Calculated properties

| formula | space group | system | method | remark | result |
|---|---|---|---|---|---|
| yttrium and tungsten co-doped Hf₀.₅Zr₀.₅O₂, monoclinic P21/c polymorph, 6.25% and 3.12% of cation sites respectively | - | unstressed, disorder represented by a single Zr₁₅Hf₁₄Y₂WO₆₄ quasirandom cell | r2SCAN | not checked against measurements | one third of the trace of the optical dielectric tensor 4.73 |
| reaction Al(CH₃CH(CH₂)CH₃)3* → Al(CH₃CH(CH₂)CH₃)2* + CH₃CH(CH₂)CH₃* on Al/Sc-terminated Al₃Sc(111) precovered with 5.4 I per nm² | - | simulation cell of 2.03 nm² in the surface plane | harmonic transition-state theory on r2SCAN+rVV10//rev-vdW-DF2 | the same calculation in rev-vdW-DF2 missed its lab check on clean surfaces' barriers; the saddle has no imaginary mode on a rigid slab; may be too fast, as any rise to the separated fragments isn't counted | log10 of the forward rate constant in s⁻¹ at 200 °C 2.1; log10 of the forward rate constant in s⁻¹ at 300 °C 3.8; log10 of the forward rate constant in s⁻¹ at 400 °C 5.0 |
| N₂H₄* decomposition to NH₂NH* and H* on the (111) face of iridium carrying 3.1 acetylacetonate groups per square nanometer | - | 1.61 nm² cell, acac: acetylacetonate | r2SCAN+rVV10//rev-vdW-DF2 | not checked against measurements; the layer rearranges into a higher form than its reference, and a lower one may exist; the layer rearranges into a lower form than its reference; the layer has a lower arrangement that the search missed; the search may have missed a lower arrangement of the layer | reaction energy with each species adsorbed separately 0.40 eV |
| diffusion of the pair of substitutional Zn and a vacancy on Ni sites in bulk CsCl-type NiAl | - | - | r2SCAN | not checked against measurements | activation barrier for migration 2.83 eV |
| a-In-Zn-O (cation ratio In:Zn = 1:5) | - | Zn atom (bonded to 4 O; 3.54 Å from the defect) at an O vacancy (charge 0; the missing O was bonded to 1 In and 3 Zn; nearest metals Zn at 1.7 Å, Zn at 1.9 Å, Zn at 2.0 Å, In at 2.6 Å and Zn at 3.1 Å) | r2SCAN | such values missed their lab check; a learned potential made the glass; it may ionize in a larger cell | ⁶⁷Zn C_Q 23.6 MHz; quadrupole asymmetry parameter η 0.63 |
| PtAl2 | Fm-3m | interstitial P, P takes a site of Pt and pushes that atom out, under 1 bar each of PH3 and H2, if no compound forms | RPBE on rescaled r2SCAN geometries | not checked against measurements; the lowest interstitial has a host atom off its site, which may take a high barrier to reach; in the undisturbed crystal it would dissolve less, bind to vacancies much more strongly and perhaps move faster; beyond the dilute limit, so only a formal value | log10 of the phosphorus solubility (atoms per host atom) at 400 °C -0.5; log10 of the phosphorus solubility (atoms per host atom) at 800 °C 0.4 |
| Ta(110) whose terrace holds 3.3 Cl atoms per nm² | - | etch step *TaCl2 + *Cl → TaCl3(g) (the Ta is an adatom, and takes Cl from the terrace), lateral cell area of 1.23 nm² | rev-vdW-DF2//r2SCAN+rVV10 | not checked against measurements; a higher saddle may lie on the way; other bonds change too | activation energy barrier 0.58 eV; reverse activation energy from the adsorbed products 0.37 eV; overall energy barrier, desorption included (largest energy rise from any state to any later state) 5.17 eV |
| rhombohedral perovskite lanthanum aluminate | - | Bi-on-Al substitution, spin magnetic moments of 1 and 0 μB in charge states +1 and 0, respectively | DD-r2SCAN | one charge is never the lowest (negative U); such values missed their lab check | Franck–Condon relaxation energy in charge state +1 after a vertical transition from charge state 0 1.29 eV; Huang–Rhys factor on the q = +1 potential energy surface, starting from the q = 0 structure 49; effective phonon frequency ħΩ for charge state +1 in the +1/0 configuration coordinate diagram 21 meV; Franck–Condon relaxation energy in charge state 0 after a vertical transition from charge state +1 1.26 eV; Huang–Rhys factor on the q = 0 potential energy surface, starting from the q = +1 structure 39; effective phonon frequency ħΩ for charge state 0 in the +1/0 configuration coordinate diagram 27 meV |
| 2×1-reconstructed Si(100) surface with each dimer atom capped by a single hydrogen atom | - | reaction Si-H* + Si3H8 → Si-SiH2(SiH3)* + SiH4 (ligand exchange on a hydrogen-ended surface), periodic cell with a 1.18 nm² cross section | r2SCAN+rVV10 | - | length of the new Si-Si bond in the product 2.35 Å |
| α-alumina | R3̄c, No. 167 | Ga-on-Al substitution complexed with a vacancy on the O sublattice, charge -1, spin 1/2, about C1 symmetry, nucleus: O with 3 Al at 1.82 to 1.91 Å and 1 Ga at 2.18 Å, 2.18 Å from the atom with the most spin | HSE06 | - | ¹⁷O HFC principal value A_ii (lowest in magnitude) -37.0 MHz; ¹⁷O principal hyperfine coupling constant (middle by magnitude) -37.1 MHz; ¹⁷O HFC principal value A_ii (greatest in magnitude) -47.7 MHz; core spin-polarisation contribution to A_iso(¹⁷O) 2.01 MHz |
| wet-chemical oxidation of SiGe by aqueous peracetic acid as modeled at the Si-H bond of the SiH(GeH₃)(OH)-H cluster | - | 3 additional explicit water molecules, 1 M etchant, stepwise oxidation | r2SCAN-D4/SMD//B3LYP-D4 | this method missed its lab check; in ωB97M-V/SMD it lies below a neighboring minimum, so is no barrier from that side | Gibbs free energy of the first transition state (Si-O bond formation and 2 H transfers) relative to the separated reactants at 25 °C 53.0 kJ/mol; ΔG(TS2, 2 H transfers) vs. separated reactants at 25 °C 47.8 kJ/mol |
| a-In-Zn-O (cation ratio In:Zn = 5:1) | - | In atom (bonded to 6 O; 3.20 Å from the defect) at an O vacancy (charge +2; the missing O was bonded to 3 In; nearest metals In at 2.3 Å, In at 2.4 Å, In at 2.4 Å, In at 3.2 Å and In at 3.5 Å) | r2SCAN | such values missed their lab check, which had only other elements; a learned potential made the glass | ¹¹⁵In NQCC (C_Q) -109 MHz; quadrupole asymmetry parameter η 0.39 |
| SiHCl₃ on OH/H-terminated Ge(100)-(2×1), one of each per dimer, with the OH groups all on one side of the dimer row | - | molecular adsorption, coverage 0.78 nm⁻² | RPBE-D3//r2SCAN+rVV10 | not checked against measurements; at best metastable, as a reacted form is lower in r2SCAN+rVV10 | adsorption energy E_ads (negative = exothermic) -0.29 eV |
| amorphous In-Ga oxide (In:Ga = 3:1) | - | In atom (neighbours O at 2.04, 2.15, 2.17, 2.21 and 2.27 Å; nearest metal Ga at 2.97 Å; 2.4 Å from the defect) at an O vacancy (charge +2; the missing O was bonded to 2 In and 1 Ga; nearest metals In at 2.3 Å, Ga at 2.3 Å, In at 2.4 Å, Ga at 3.2 Å and In at 3.4 Å) | HSE06 ΔSCF on r2SCAN geometries | not checked against measurements; a learned potential made the glass; includes a lasting rearrangement of the glass; without the cell's charged background, about 0.2 eV higher per unit of positive charge | In 3d chemical shift in binding energy, referenced to the average of all In sites in the defect-free film 0.67 eV |
| gas-phase dissociation MoCl(PMe3)⁻ → Mo(PMe3)⁻ (as loosely held pieces) + Cl | - | - | ωB97M-V//ωB97X-D3(BJ) | not checked against measurements | E_diss at 0 K 5.09 eV |
| reaction of SiH(CH₃)(OCH₃)₂ with CH₃OH to form SiH(OCH₃)₃ and CH₄ in the gas phase | - | - | transition-state theory with Eckart tunneling on PBE0-D3(BJ)//ωB97X-D3(BJ) | the same calculation in ωB97M-V missed its lab check on rates | log10 of the high-pressure-limit rate constant (cm³ molecule⁻¹ s⁻¹) at 100 °C -35.1; log10 of the high-pressure-limit rate constant (cm³ molecule⁻¹ s⁻¹) at 200 °C -31.0; log10 of the high-pressure-limit rate constant (cm³ molecule⁻¹ s⁻¹) at 300 °C -28.2; log10 of the high-pressure-limit rate constant (cm³ molecule⁻¹ s⁻¹) at 400 °C -26.2 |
| dimolybdenum carbide | Pbcn, No. 60 | Y-on-Mo substitution, Δμ_i ≤ 0 and vacancy E_f ≥ 0 as the only bounds on the rich limits, no limits from other compounds | optB86b-vdW on r2SCAN geometries | not checked against measurements | solution energy of Y under Mo-rich conditions, relative to bulk Y 0.55 eV; solution energy of Y under C-rich conditions, relative to bulk Y 0.27 eV |
| S/Ru(101̄0) (single adatom) | - | - | PBEsol | - | nearest-neighbour distance to Ru at the preferred adsorption site 2.32 Å; Δz from the clean surface's topmost atom, at the most stable binding site 1.22 Å; Bader charge at the preferred adsorption site -0.46 e; abs(m_s) of the adatom from Hirshfeld partitioning, lowest-energy adsorption site 0.00 μB |
| a-Ga-Zn-O (cation ratio Ga:Zn = 1:1) | - | O atom (neighbours Ga at 1.82 Å (which has 4 O), Ga at 1.90 Å (3 O), Zn at 1.96 Å (4 O); 3.5 Å from the defect) at an O vacancy (charge 0; the missing O was bonded to 3 Ga; nearest metals Ga at 1.5 Å, Ga at 1.9 Å, Ga at 2.1 Å, Zn at 3.2 Å and Zn at 3.6 Å) | r2SCAN | not checked against measurements; a learned potential made the glass; includes a lasting rearrangement of the glass; with the core hole its sign may differ | initial-state ΔBE(O 1s) vs. the O mean in the defect-free film -0.24 eV; initial-state O 1s core-level shift (CLS) from the same atom's binding energy in the pristine structure -0.43 eV |
| a 3-atom Zn cluster on α-cristobalite SiO2(101) with 4.9 F per nm² | - | lowest form found, unreacted with the surface | rev-vdW-DF2 | the same calculation in r2SCAN+rVV10 missed its lab check; the flat form isn't level | binding energy per atom relative to isolated adatoms (positive = bound) 0.03 eV; binding energy of one atom to the rest of the adsorbed cluster, relative to an isolated adatom (positive if bound) 0.08 eV; ΔE per atom relative to bulk metal 0.96 eV; E_b = (E_slab + n E_atom − E_cluster/slab)/n 0.14 eV |
| an intermediate of the gas-phase ligand exchange Ga(C2H5)3 + Ga(CH3)3 → Ga(C2H5)2(CH3) + Ga(C2H5)(CH3)2 | - | singlet, with both the old and the new bonds, off the path | PW6B95-D3(BJ)//ωB97X-D3(BJ) | not checked against measurements | enthalpy minus the summed enthalpies of the isolated reactants, all at 298 K -24.9 kJ/mol |
| aluminum | Fm3̄m, No. 225 | Mo_Al-H_i pair, 108-site supercell, pair separation 1.77 Å, 3 common host neighbors, H coordinated by 3 Al | RPBE on rescaled r2SCAN geometries | not checked against measurements | binding energy (positive for attraction) 0.081 eV |
| amorphous 5:1:3 indium-gallium-zinc oxide | - | O atom (bonded to 1 In, 1 Ga and 1 Zn; 2.67 Å from the defect) at an O vacancy holding one H (charge +1; as H on metal; the missing O was bonded to 1 In, 1 Ga and 1 Zn; nearest metals Ga at 1.7 Å, Zn at 1.8 Å, In at 2.3 Å, Zn at 3.4 Å and In at 3.5 Å) | r2SCAN | not checked against measurements; a learned potential made the glass; without the cell's charged background, about 0.2 eV higher per unit of positive charge; with the core hole its sign may differ | initial-state ΔBE(O 1s) vs. the O mean in the defect-free film 0.07 eV; initial-state O 1s core-level shift (CLS) from the same atom's binding energy in the pristine structure 0.31 eV |
| monoclinic HfO2 | P21/c | Ba on Hf's site next to Nb on Hf's site, charge 0, spin 1/2, about C1 symmetry, nucleus: Hf with 7 O at 1.97 to 2.46 Å, 2.26 Å from the atom with the most spin | HSE06 | this charge is never the stable one; the isotropic part lacks core polarization | principal component of A(¹⁷⁷Hf) with the smallest absolute value -20.4 MHz; ¹⁷⁷Hf HFC principal value A_ii (second largest in magnitude) -21.5 MHz; ¹⁷⁷Hf A-tensor eigenvalue of largest magnitude -22.7 MHz |
| −3.0% biaxially strained Si(001)-2×1 with H termination | - | neutral Bi atom on Si's site, periodic cell with a 2.22 nm² cross section | HSE06-D3(BJ)//r2SCAN+rVV10 | its electronic state is in doubt; its k-points omit Γ, so the gap may be too wide | calculated E_g of the slab (surface states included) with Bi in layer 2 0.38 eV; E_HOMO − E_vac of the slab with Bi in the second atomic layer -3.92 eV; LUS of the slab with Bi in the second atomic layer vs. E_vac -3.55 eV |
| gas-phase ligand exchange between TiH₂Cl₂ and SiH₄ to form TiH₃Cl and SiH₃Cl | - | - | ωB97M-V//ωB97X-D3(BJ) | not checked against measurements | ΔH_r(T = 298 K) 115.2 kJ/mol; Gibbs free energy of the products relative to the reactants at 100 °C and 1 bar 111.8 kJ/mol; Gibbs free energy of the products relative to the reactants at 200 °C and 1 bar 110.6 kJ/mol; Gibbs free energy of the products relative to the reactants at 300 °C and 1 bar 109.4 kJ/mol; Gibbs free energy of the products relative to the reactants at 400 °C and 1 bar 108.1 kJ/mol |
| zinc sulfide | F4̄3m, No. 216 | interstitial Ag at the core of the 30° Shockley partial dislocation with S core atoms, Burgers vector 1/6⟨112⟩, line along ⟨110⟩, glide plane (111), core structure: glide set, unreconstructed, one defect per 15.2 Å of line | HSE06 on r2SCAN geometries | the same calculation in r2SCAN missed its lab check in Si; includes the potential of a charged line, which depends on the cell | binding energy to the dislocation (positive = attractive) at a Fermi level 1.42 eV above the VBM 2.22 eV; binding energy to the dislocation (positive = attractive) at a Fermi level 3.14 eV above the VBM 2.22 eV |
| atomic Cl adsorbed on Si-terminated C54-TiSi2(111) precovered with 5.9 I per nm² | - | simulation cell of 1.36 nm² in the surface plane | rev-vdW-DF2 | the surface itself rearranges; the layer has a lower arrangement that the search missed | nearest-neighbour Cl_ads–Si_surf distance 2.11 Å |
| Co(tmeda)Cl₂/purge/SiH₃CH₃/purge thermal ALD cycle for CoSi₂ on CoSi₂(110) (Co/Si termination) | - | doses: 10 Pa for 2 s then 100 Pa for 10 s, with 5 s purges, tmeda: tetramethylethylenediamine | a mean-field microkinetic model on r2SCAN+rVV10//rev-vdW-DF2 (worse than guessing on published processes) | this model missed its lab check; growth from the precursor alone may be false; the model has no sink for the precursor's carbon, so any that stays limits growth; some by-products' volatility is assumed; no growth of CoSi2, with solid C favoured; that may be false, as this functional puts deposition too far uphill | net growth per cycle (GPC) of Co at 100 °C 0.00 atoms/nm²; net growth per cycle (GPC) of Si at 100 °C 0.00 atoms/nm²; net growth per cycle (GPC) of Co at 200 °C 0.00 atoms/nm²; net growth per cycle (GPC) of Si at 200 °C 0.00 atoms/nm²; net growth per cycle (GPC) of Co at 400 °C 0.00 atoms/nm²; net growth per cycle (GPC) of Si at 400 °C 0.00 atoms/nm² |
| wurtzite aluminum nitride | - | Y-on-Al substitution complexed with interstitial N, charge +2, spin 1/2, about C1 symmetry, nucleus: N with 4 Al at 1.86 to 1.89 Å, 2.69 Å from the atom with the most spin | HSE06 | - | isotropic ¹⁴N hfcc 8.01 MHz; dipolar hyperfine coupling T of ¹⁴N (A∥ = A_iso + 2T) 2.73 MHz; C_Q(¹⁴N) 0.33 MHz; η 0.88; net unpaired spin inside the atomic Voronoi polyhedron 0.049 electrons; net s-electron spin within the atom's projector augmented-wave sphere 0.003 electrons |
| gaseous Ti(NHtBu)(OMe)3⁺ | - | doublet, cation of: (tert-butylamido)trimethoxotitanium | ωB97X-D3(BJ) | - | zero-point vibrational energy 7.202 eV |
| gas-phase Y(i-Pr)Cl₂ → YCl₂ + i-Pr | - | - | CCSD(T)//ωB97X-D3(BJ) | not checked against measurements | BDE(0 K) 2.66 eV |